Calculated properties

## SnHfSi2O8 (I-4m2)
GGA-PBEsol results
volume: 11 Å³ per atom

## ZnCd4Se5 (I-4m2), ε_[001] = -0.8%, uniaxial
r²SCAN results
volume: 28 Å³ per atom

## Rh3OsB8 (Amm2), biaxially strained by -1.6% in the (001) plane
LDA results
longest distance from Os to its first shell of neighbours: 2.233 Å
strain normal to the (001) plane: 0.807 %

## WTaC2 (C2/m), (001) in-plane biaxial strain of -2.25%, no out-of-plane cell relaxation
GGA-PBEsol results
density of states within about 0.2 eV of the Fermi level: 0.339 states/eV per atom
energy relative to the unstrained cell: 31.38 meV/atom
mean in-plane stress, positive in tension: -22.23 GPa

## cubic perovskite barium titanate, biaxially strained by +1% in the (001) plane
PET-OMAD-S (machine-learned potential) results
energy relative to the unstrained cell: 2.463 meV/atom
mean in-plane stress, positive in tension: 3.099 GPa

## RhEu4Mg (F-43m)
PBE+U results
volume: 34 Å³ per atom

## Ga3AsSb2 (I-4m2), ε_[001] = +2.4%, uniaxial
r²SCAN results
lowest optical phonon at the zone centre (negative if imaginary): 51.43 cm⁻¹

## WTaTe4 (P-6m2)
rev-vdW-DF2 results
volume: 26 Å³ per atom

## Pt3PdGe2Si2 (Pm)
GGA-PBEsol results
energy of formation: -0.6 eV per atom

## La3YO6 (Pm)
HSE06@PBE results
calculated band gap: 5.6 eV

## PbGePAs (R3m), at a pressure of 2 GPa
PBE+D3(BJ) results
volume: 27 Å³ per atom

## ZrTiGe2 (Cmmm), at a pressure of 5 GPa
MACE-MPA-0 (machine-learned potential) results
volume: 17 Å³ per atom

## SnHfO4 (Cmmm), ε_[001] = -1%, uniaxial
GGA-PBE results
lattice constant a: 6.873 Å
lattice constant b: 6.916 Å
lattice constant c: 3.190 Å
density: 7.910 g/cm³
mean distance to the nearest neighbour: 2.085 Å
shortest distance from Hf to its first shell of neighbours: 2.079 Å

## Al4C2Sn (R3m), at a pressure of 4 GPa
PBE+D3(BJ) results
change in volume: -3.989 %

## V2Ti2Si3Ge (Pm), ε_[100] = +2.4%, uniaxial
GGA-PBE results
density of states within about 0.2 eV of the Fermi level: 0.713 states/eV per atom
energy relative to the unstrained cell: 5.932 meV/atom
uniaxial stress, positive in tension: 5.440 GPa

## CaAl2TiO6 (P4/mmm)
MACE-MPA-0 (machine-learned potential) results
remark: without LO-TO splitting
top optical phonon: 871 cm⁻¹